| crystal | symmetry | system | measured | method | remark | result |
|---|---|---|---|---|---|---|
| Ti2CaSrO6 | #123 | using the BaCaTi2O6 cell parameters | - | GGA-PBE | doubtful | hole mass (harmonic mean over directions) 1.209 m_e |
| ZrHfGe2S8 | Immm | - | - | MACE-MPA-0 (machine-learned potential) | - | formation energy -0.70 eV per atom |
| PdCo3 | #44 | FM | - | GGA-PBEsol | - | lattice constant a 2.568 Å; lattice constant b 8.193 Å; lattice constant c 4.394 Å; density 10.17 g/cm³; mean distance to the nearest neighbour 2.481 Å |
| FeNiO2 | P4/mmm | - | - | HSE | - | net magnetic moment 1.50 μB per atom |
| SnTiCa2O6 | #99 | - | - | r²SCAN | - | mean electron effective mass 0.72 electron masses |
| CoFeNbSi | #216 | - | - | GGA-PBEsol | - | net magnetic moment 0.49 μB per atom |
| LiNa7B4O10 | #1 | -2% (001) biaxial strain | - | GGA-PBE | - | mean electron effective mass 0.54 electron masses |
| Al3Ga5N8 | #156 | under uniaxial strain of -0.5% in the [1-100] direction | - | GGA-PBEsol | - | mean electron effective mass 0.23 electron masses |
| HfSSe | - | freestanding sheet, uniaxial strain ε_xx = -1.6%, x ∥ shortest lattice vector | - | GGA-PBE | - | theoretical smallest direct gap 0.547 eV |
| MoTi2N3 | #71 | at a pressure of 8 GPa | - | r²SCAN | - | volume 9.5 Å³ per atom |
| SbRb3 | Fm-3m | on the lattice of SbK3 | - | r²SCAN | - | mean distance to the nearest neighbour 3.663 Å; mean distance from the Rb site to its 8 nearest neighbours 3.663 Å |
| InSc5N6 | #10 | under uniaxial strain of +2% in the [010] direction | - | r²SCAN | - | hole mass (harmonic mean over directions) 0.479 m_e; energy relative to the unstrained cell 5.349 meV/atom; uniaxial stress, positive in tension 7.287 GPa |
| NiCo2Ru2Si10 | #8 | under biaxial strain of +3% in the (001) plane, other dimensions fixed | - | GGA-PBEsol | - | density of states within about 0.4 eV of the Fermi level 0.414 states/eV per atom; energy relative to the unstrained cell 27.75 meV/atom; mean in-plane stress, positive in tension 10.03 GPa |
| NbRuSr2O6 | #123 | under uniaxial strain of +2% in the [110] direction | - | GGA-PBE | - | density of states within about 0.2 eV of the Fermi level 0.249 states/eV per atom; spin polarisation near the Fermi level -46.49 %; largest spin moment on one atom 0.891 μB; energy relative to the unstrained cell 3.001 meV/atom; uniaxial stress, positive in tension 3.920 GPa |
| NbLiO3 | #12 | under uniaxial strain of +1% in the [010] direction | unstrained NbLiO3 (trigonal, R3c): density = 4.64 g/cm³ (X-ray density) | GGA-PBEsol | - | lattice constant a 5.009 Å; lattice constant b 9.726 Å; lattice constant c 5.049 Å; density 4.067 g/cm³; mean distance to the nearest neighbour 1.964 Å; shortest distance from Li to its first shell of neighbours 2.032 Å |
| Zn2SSe | P63mc | +2% biaxial strain in the (0001) plane | - | Stillinger-Weber (force field) | without LO-TO splitting | highest zone-center phonon frequency 435 cm⁻¹ |
| AlN | - | -1.5% (0001) biaxial strain | - | GGA-PBEsol | - | energy relative to the unstrained cell 7.356 meV/atom; mean in-plane stress, positive in tension -7.159 GPa |
| NbAlO4 | #14 | - | - | PW91 | - | theoretical band gap 1.53 eV |
| Co7Cu3 | P3m1 | - | - | PET-OMat-S (machine-learned potential) | - | volume 11.1 Å³ per atom |
| GaCuOSe | #160 | at a pressure of 6 GPa | - | GGA-PBEsol | - | density of states within about 0.2 eV of the Fermi level 0.377 states/eV per atom; mean Fermi velocity 3.078 10⁵ m/s |
| ZnMgO2 | #6 | +1% (010) biaxial strain | - | PET-OMAD-S (machine-learned potential) | - | energy relative to the unstrained cell 1.285 meV/atom; mean in-plane stress, positive in tension 1.779 GPa |
| Al3Pd3Sc2 | #115 | +0.75% (001) biaxial strain | - | GGA-PBE | - | density of states within about 0.2 eV of the Fermi level 0.751 states/eV per atom |
| TiTa2C3 | #164 | under uniaxial strain of -3.6% in the [0001] direction | - | CHGNet 0.3.0 (machine-learned potential) | - | volume 10.8 Å³ per atom |
| Sn2Si5 | #160 | using the Ge2Si5 cell parameters | - | GGA-PBEsol | - | mean distance to the nearest neighbour 2.327 Å; mean distance from the Sn site to its 4 nearest neighbours 2.518 Å |
| TaBi2SbO8 | #8 | - | - | GGA-PBEsol | - | mean electron effective mass 1.01 electron masses |
| Sb4S3SeTe2 | - | freestanding sheet, uniaxial strain ε_xx = +1%, x ∥ shortest lattice vector | - | HSE | doubtful | ionization potential 5.49 eV |
| SiC | P63/mmc | - | - | DFT-LDA | doubtful: it includes the strain energy of another functional's geometry | energy relative to the R3m structure 774.8 meV/atom |
| Mo2WTaN2 | #11 | under uniaxial strain of -1.5% in the [100] direction | - | rev-vdW-DF2 | - | theoretical band gap 0.00 eV |
| HfAl2PbO6 | #123 | - | - | GGA-PBE | - | formation energy -2.46 eV per atom |
| NbYO4 | #4 | under biaxial strain of -3% in the (001) plane, other dimensions fixed | - | rev-vdW-DF2 | - | hole mass (harmonic mean over directions) 1.832 m_e |
| Zr3HfN4 | #65 | - | - | vdW-DF-C09 | without LO-TO splitting | highest zone-center phonon frequency 518 cm⁻¹ |
| AgAu2Sn | Pmm2 | +2.4% uniaxial strain along [010] | - | DFT-LDA | - | density of states within about 0.2 eV of the Fermi level 0.301 states/eV per atom |